Calculated properties

Calculations on ZnEt2 adsorbed on GaN(10-10), with one F on each top Ga and one H on each top N (adsorbed as the whole molecule, 1.01 per square nanometre) with ωB97M-V//r2SCAN+rVV10 (remark: not checked against measurements) yield an adsorption energy (negative if bound) of -0.91 eV.

Calculations on the reaction Pt(CH3)2(cod)(g) + CH3CH2OH(g) → Pt(s) + cod(g) + CH3CHO(g) + 2 CH4(g) (cod: 1,5-cyclooctadiene) with ωB97M-V with measured sublimation enthalpies (remark: this method missed its lab check) yield a heat of reaction at 298 K (ΔH) of -1.52 eV.

Calculations on polar orthorhombic (Pca21) ZrO2 with Nd on 6.25% of the cation sites and compensating vacancies on 1.56% of the O sites (ε = -2% (biaxial), (111) film, Zr30Nd2O63 SQS supercell, uniform P reversal, spacer and polar layers trading places) with HSE06 on r2SCAN+rVV10 geometries (remark: not checked against measurements) yield a polarization reversal barrier of 36.0 meV per formula unit.

With HISS, we obtain for substitutional indium (In_Si) near the interface in an amorphous SiO2-on-InGaZnO4 stack, both layers amorphous (distance to interface 2 = 2.1 Å, in a-SiO2, O coordination number 4) (remark: one site in one model; a metastable level in HSE06; includes a wider rearrangement of the stack; involves a charge at which the stack's own anions bond to each other; not converged with the cell's size; the same calculation in HSE06 missed its lab check) an ε(+1/0) − E_VBM, a-InGaZnO4 of 2.03 eV.

With DFT-r2SCAN, we obtain for Au migration by the interstitial mechanism in anatase TiO2 [I41/amd] (path: the lowest for long-range travel, charge +3) (remark: not checked against measurements) a migration barrier at a hydrostatic volumetric strain of -1.5% of 1.834 eV, a migration barrier at a hydrostatic volumetric strain of +1.5% of 1.719 eV, an activation energy for migration under -2% biaxial strain in the (001) plane of 1.692 eV, an activation energy for migration under +2% biaxial strain in the (001) plane of 1.784 eV, a minimum hopping barrier among orientations at ε = -1% under uniaxial stress σ ∥ [100] of 1.676 eV and a minimum hopping barrier among orientations at ε = +1% under uniaxial stress σ ∥ [100] of 1.699 eV.

Calculations on the reaction Si-O + CH3OH → Si-OCH3 + H-O of one molecule with one Si-O bond in amorphous Zn2SiO4 (at one 1.62 Å bond picked as typical, with the attacked Si bonded to 4 O, and the leaving O to 1 Si and 2 Zn at angles of 120° and 141° to the bond) with transition-state theory on r2SCAN+rVV10 (remark: not checked against measurements; a learned potential made the glass; other bonds change too; may be several orders of magnitude too high; the search is unsure in glasses with a metal; includes the molecule's move from another atom, where it may react more easily; rough, as the saddle's unstable mode wasn't resolved; leaves out any barrier to the bond's final parting; no tunnelling or back reaction) yield a common logarithm of the rate constant in s⁻¹ at T = 25 °C, given a molecule neighboring the bond of 11.5.

With DFT-r2SCAN, we obtain for Mo at the Σ3 (111)[1-10] symmetric tilt grain boundary (coherent twin) in fcc Rh (substituting for Rh, 3.2 solute atoms per nm²) a nearest-neighbour Mo–Rh spacing (minimum) of 2.66 Å, a Q_Bader of solute Mo of 1.06 e and an expansion normal to the boundary relative to the clean boundary of 0.02 Å.

Calculations on the reaction Si2H6* → SiH3SiH2* + H* on Mo(321) precovered with 6.3 I per nm² (1.11 nm² cell) with harmonic transition-state theory on rev-vdW-DF2 (remark: this method missed its lab check on clean surfaces' barriers; the layer rearranges into a higher form than its reference, and a lower one may exist; the saddle is mainly another motion than the bond's breaking) yield a log10 of the reactive uptake coefficient at 300 °C, excluding site blocking by the layer of 0.0.

With r2SCAN+rVV10//rev-vdW-DF2, we obtain for solid Cr(C9H14Si)2 (C9H14Si has SMILES C[Si](C)(C)c1ccccc1) (molecular crystal, P212121, Z = 4 (primitive cell)) (remark: the same calculation in rev-vdW-DF2 missed its lab check on differences between like compounds) an electronic sublimation energy (no vibrational corrections) of 125.4 kJ/mol and a ΔH_sub(298 K) estimated as ΔE_static − 2RT of 120.4 kJ/mol.

With ωB97M-V/SMD//B3LYP-D4, we obtain for the scission of the B–O bond in the borosilicate glass model cluster B(OH)2-OSi(OH)3 by aqueous HF2⁻ (associative attack at 1 molar etchant, with 6 more water molecules included explicitly) (remark: this method missed its lab check) a gas-phase electronic energy component of the Gibbs free energy of activation at 25 °C of -62.5 kJ/mol, an implicit solvation contribution to the free energy barrier at 25 °C of 27.9 kJ/mol, a contribution of the zero-point energy change to the free energy of activation at 25 °C of 11.2 kJ/mol, a thermal enthalpy contribution to ΔG‡ at 25 °C of -2.2 kJ/mol and a −TΔS‡ at 25 °C of 59.1 kJ/mol.

Calculations on an O atom (bonded to 4 In at 2.09 to 2.15 Å) in non-crystalline In–Ga–Zn oxide with [In]:[Ga]:[Zn] = 4:1:1 (defect-free, melt-quenched sample 7) with DFT-r2SCAN (remark: such values missed their lab check; a learned potential made the glass) yield a ¹⁷O QCC (C_Q) of 1.65 MHz and an EFG asymmetry parameter η of 0.89.

Calculations on a Rh dopant on a Ga site in β-Ga2O3 [C2/m, no. 12] (octahedral Ga site, neutral charge state) with DFT-PBEsol yield a Rh–O distance to the 4 nearest O neighbors of 2.02 Å, a Rh–O bond-stretching stiffness for each of the 4 O atoms closest to Rh of 10.1 eV/Å², a d(Rh–O) for the 5th–6th nearest O atoms of 2.05 Å and a radial spring constant between rhodium and the 5th to 6th closest oxygen atoms of 8.0 eV/Å².